With DFT-r2SCAN, we obtain for an unsupported nanowire of diameter 0.8 nm with its axis along [110], made of RuAl (Pm-3m) (16 atoms per unit cell, composition Al8Ru8) (remark: magnetic here, unlike the bulk, perhaps spuriously) a mean change in bond length on relaxing from the ideal cut of -2.3 % and a largest distance between nuclei across the wire of 6.7 Å.